Computed values

DFT-LDA run on Nb5MoC3N3 (P3m1, No. 156) finished: D(E) averaged from about 0.4 eV below to about 0.4 eV above E_F = 0.369 states/eV per atom
HSE06 hybrid DFT run on Pt7Ni (Fm-3m, No. 225) finished: lowest zone-centre optic mode frequency (negative when imaginary) = 77.20 cm-1
DFT (PBEsol) run on HfNb (Fd-3m, No. 227) finished: lowest zone-centre optic mode frequency (negative when imaginary) = 68.31 cm-1
HISS run on NbTaMo4 (P3m1) finished: D(E) averaged from about 0.2 eV below to about 0.2 eV above E_F = 0.404 states/eV per atom